Q: What does r²SCAN+rVV10 give for pseudomorphic Nb on Rh(100) (1 monolayer)?
A: The work function is 4.88 eV, the min. distance, first deposited layer to substrate rhodium atoms is 2.77 Å, the first-layer Bader charge per atom is 0.44 e, the magnitude of the Hirshfeld spin moment per top-layer atom is 0.00 μB and the d-band center of the top layer relative to the Fermi level is 0.67 eV.

Task: estimate the rev-vdW-DF2 result for an adlayer of atomic P on Ni-terminated δ-Ni2Si(100) (axes b < a < c) (1.05 nm² cell) (remark: at best metastable in rev-vdW-DF2).
Answer: eΦ at an adsorbate coverage of 17.2 per nm² 4.60 eV and Bader net charge per adsorbed species (mean) at 17.2/nm² -0.10 e

Task: estimate the PBEsol + harmonic transition-state theory on rescaled r²SCAN geometries and vibrations result for hydrogen hopping between interstitial positions in zirconium disilicide (space group Cmcm, No. 63) (direction of most rapid transport [100], excluding tunnelling effects) (remark: not checked against measurements; most of the impurity would be trapped at vacancies, so a measured diffusivity would be lower).
Answer: log10 of the diffusion coefficient in m²/s at 100 °C -9.3, log10 of the diffusion coefficient in m²/s at 400 °C -7.8, log10 of the diffusion coefficient in m²/s at 800 °C -7.2, Arrhenius activation energy Ea of diffusion at 400 °C 0.25 eV and log10 of the diffusion pre-exponential factor D0 (m²/s) at 400 °C -6.0

Task: estimate the rev-vdW-DF2 result for the CH2C adsorbate on the N/Ti-terminated TiN(100) facet (remark: this method missed its lab check).
Answer: formation energy (reference species: CH4(g), H2(g)) 3.25 eV

Q: What does LAK on r²SCAN geometries give for an O atom (of a hydroxyl; neighbours Ga at 1.88 Å (which has 4 O), In at 2.14 Å (5 O); H at 1.002 Å; 1.0 Å from the defect) at interstitial H (charge -1; as a hydroxyl; nearest metals Ga at 2.4 Å, Zn at 2.7 Å, In at 2.7 Å, In at 2.9 Å and Ga at 2.9 Å) in reduced-density amorphous InGaZnO4 (ρ = 4.75 g cm⁻³) (remark: such values missed their lab check; a learned potential made the glass; it may ionize in a larger cell; metals trap two of the electrons, and in HSE06 such forms are almost never as stable as charge +1)?
A: The ¹⁷O C_Q is 6.32 MHz and the quadrupolar asymmetry is 0.40.

Task: estimate the transition-state theory on rev-vdW-DF2//r²SCAN+rVV10 result for the reaction Ge2H6 → GeH2(GeH3)* + H* (opening one of the surface's Si-O bonds) on dried a-SiO2 with strained, exposed Si sites and 1.4 free OH/nm² (10 Pa gas pressure, 1.45 nm² cell) (remark: this method missed its lab check on sticking probabilities; one patch of a glass that a learned potential made; the product can fall back, so it assumes a further step that takes 1 s; the slab has a lower form).
Answer: log10 of net reaction events per site per second at 150 °C, disregarding competing reactions -3.5, log10 of net reaction events per site per second at 250 °C, disregarding competing reactions -4.9, log10 of net reaction events per site per second at 350 °C, disregarding competing reactions -6.2 and log10 of net reaction events per site per second at 450 °C, disregarding competing reactions -7.1

Q: What does optB88-vdW//rev-vdW-DF2 give for MoI4 on Si-terminated tetragonal MoSi2(112) (remark: the same calculation in rev-vdW-DF2 missed its lab check; some starts fell apart, so it may be short-lived)?
A: The adsorption energy E_ads (negative = bound) is -3.39 eV and the reaction energy of formation from solid molybdenum, gaseous HI and gaseous H2 is -4.66 eV.

Task: estimate the r²SCAN ΔSCF on r²SCAN+rVV10 geometries result for a Mo atom (in ClMoO2; bonded to 2 O and Cl, and to 2 O of the surface) of the adsorbed product of the step O-H* + MoO2Cl2 → O-MoO2Cl* + HCl on (0001) face of hexagonal-phase La2O3 after hydroxylation, with OH at an areal density of 10.0 nm⁻² (adsorption density 0.83 nm⁻²) (remark: not checked against measurements; one of several forms of this termination; the surface is metastable, as it has a lower form; the product may have lower forms; a little less sure, as it converged slowly; less sure for a transition metal in a compound).
Answer: Mo 3d5/2 BE shift relative to gas-phase MoO2Cl2 (Mo bonded to 2 O and 2 Cl) -3.63 eV and core-hole screening contribution to the Mo 3d5/2 BE shift (referenced to Mo with 2 O and 2 Cl bonded neighbors in MoO2Cl2 vapor) -1.56 eV

Task: estimate the LDA result for wurtzite AlN with Zn on 4.17% of the cation sites and Zr on 4.17% of the cation sites (stress-free, one quasi-random Al44Zn2Zr2N48 cell, lowest unconstrained path found for polarization reversal in 48 formula units) (remark: not checked against measurements).
Answer: switching barrier Eb 85.9 meV per formula unit

Task: estimate the B3LYP-D4/C-PCM with no outer waters result for [Au(C3H4N2)(H2O)3]³⁺ in aqueous solution (square planar, singlet, ligand bound by 1 ring N, protonated at ring N; ligand, in any protonation state: imidazole).
Answer: bond length d(Au–N) to the ligand's ring donor atom 1.975 Å, shortest bond distance between gold and an aqua ligand 2.013 Å and Au–H2O bond length (max) 2.052 Å

Task: estimate the RPBE result for diffusion of tantalum-site manganese via tantalum vacancies in θ-tantalum nitride (space group P-6m2, No. 187) (path: the lowest for long-range travel within one plane) (remark: not checked against measurements).
Answer: lowest eigenvalue of the saddle-point elastic dipole tensor relative to the orientation-averaged ground state (positive for lattice expansion) 1.2 eV, middle principal value of the elastic dipole difference between the transition state and the orientational average of the ground state, positive for expansion 2.0 eV and max. principal value of the migration dipole tensor, transition state minus orientational average of the ground state (> 0 for expansion) 15.2 eV

Q: What does optB88-vdW//rev-vdW-DF2 give for AlCl2 adsorbed at the Al-terminated γ-TiAl(110) surface (remark: the same calculation in rev-vdW-DF2 missed its lab check)?
A: The reaction energy of formation from solid aluminum, gaseous HCl and gaseous H2 is -3.69 eV.

Task: estimate the r²SCAN result for molybdenum (space group Im-3m, No. 229) (sheared along [-1-11] on (123), cell otherwise free to relax).
Answer: length of the most stretched Mo–Mo bond at 17.5% shear strain 3.410 Å, length of the most stretched Mo–Mo bond at 19.2% shear strain 3.440 Å and length of the most stretched Mo–Mo bond at 21% shear strain 3.470 Å

Q: What does RPBE on r²SCAN+rVV10 geometries give for lone nickel atom on a free-standing one-layer 1H-MoTe2 membrane with one vacant Te column (two Te atoms missing) (remark: the same calculation in r2SCAN+rVV10 missed its lab check)?
A: The binding energy at the most stable site, relative to the free atom (positive = bound) is 3.32 eV and the transition-state energy for penetration relative to the free atom is -2.54 eV.

Task: estimate the rev-vdW-DF2 result for NiI on Ni(111).
Answer: shortest Ni(adsorbate)–Ni(surface) bond length 2.29 Å, smallest bond length between I of the adsorbate and Ni of the surface 2.60 Å and length of the Ni–I bond in the adsorbed state 2.54 Å

Task: estimate the LAK result for O vacancy (V_O) in an MIM stack of amorphous Al2O3 with Pt(111) electrodes (d = 2.2 Å from the electrode's outermost plane, interface 2, 2 Al + 1 Pt coordination, 9.9×10¹³ cm^-2) (remark: one site in one model; run without spin; not checked against measurements).
Answer: defect formation energy for electrons exchanged with the electrode Fermi level, with respect to O2 molecules 3.74 eV, oxygen scavenging energy of this site, with the O ending as an interstitial in the electrode interior (negative = favorable) 4.63 eV and relocation energy of oxygen from this site to the nearest interface (negative if favorable) 2.54 eV

Q: What does HSE06 on r²SCAN+rVV10 geometries give for Al_Zr at the 180° domain wall on (010) in polar orthorhombic ZrO2 (space group Pca2_1) (wall without tetragonal-mode reversal or polar-layer shift, moving with O kept inside its cation tetrahedron, one q = -1 defect per 54 Å² of wall, located at (0, 0, 0) in the non-polar parent cell) (remark: not checked against measurements; the wall slides freely from some places; uncorrected for its images' field, which can attract the wall)?
A: The migration barrier for the domain-wall step through the defect, easier direction is 0.123 eV, the ΔE‡ of the domain-wall step through the defect, harder direction is 0.259 eV, the overall migration barrier of the domain wall past the defect in the easier direction is 0.461 eV and the maximum cumulative energy rise as the domain wall passes the defect, harder direction is 0.462 eV.

Task: estimate the HSE06 result for oxygen interstitial close to the amorphous SiO2/amorphous InGaZnO4 interface (1.6 Å from interface 2 in a-SiO2, bonded to 2 O for q = +2 and to 2 Si for q = -2) (remark: one site in one model; one charge is only metastable; not converged with the cell's size; its depth differs with its charge; this method missed its lab check; includes rebonding).
Answer: charge transition level above the a-InGaZnO4 VBM for +1 → 0, at the fixed geometry of the initial charge state 3.10 eV, relaxation energy after the vertical transition from charge +1 to 0 3.54 eV and 1D configuration coordinate offset ΔQ, charge states +1/0 18.6 amu^½ Å

Q: What does B2GP-PLYP-D3(BJ)//ωB97X-D3(BJ) give for the gas-phase DI process e⁻ + TiCl3(OSiH3) → 2e⁻ + TiCl3⁺ + SiH3O (remark: not checked against measurements)?
A: The 0 K thermochemical limit for the reaction is 13.74 eV.

Task: estimate the ωB97X-D3(BJ) result for gaseous MoH(N(CH3)2)Cp2.
Answer: dipole moment 2.07 D

Task: estimate the r²SCAN result for w-AlN with 16.7% Sc on the cation sublattice, ordered as complete columns parallel to c (variable-cell relaxation to zero stress, Al40Sc8N48 supercell, single-domain state).
Answer: d33 9.3 pm/V, d31 -3.5 pm/V, d15 -2.4 pm/V and piezoelectric strain coefficient d33,f of a laterally clamped film, along c 6.49 pm/V

Task: estimate the HSE06 on r²SCAN geometries result for interstitial Cu at the 90° Shockley partial in Si (space group Fd-3m) (Burgers vector 1/6⟨112⟩, line along ⟨110⟩, glide plane (111), core structure: glide set, with the single-period reconstruction, one defect per 15.4 Å of line) (remark: the same calculation in r2SCAN missed its lab check; the clean core has a lower form, which was corrected for).
Answer: Eb to the dislocation (Eb > 0 attractive), EF − E_VBM = 0.1 eV 0.39 eV and Eb to the dislocation (Eb > 0 attractive), EF − E_VBM = 0.98 eV 0.75 eV

Task: estimate the PBE0-D3(BJ)//ωB97X-D3(BJ) result for cleavage of the RhO–Br bond in gas-phase RhOBr (remark: not checked against measurements).
Answer: bond dissociation energy (BDE) at 0 K 2.81 eV

Task: estimate the HISS result for a near-interfacial Si DB (back bonds to two Si and one O) in the HfO2/SiO2/Si(001) structure with a nitrided SiO2 layer (0.4 Å deep in Si, interface 4, bottom Si(001)/SiO2 interface) (remark: one site in one model; the same calculation in HSE06 failed its lab check).
Answer: thermodynamic transition level ε(+1/0) relative to the Si valence band maximum 0.34 eV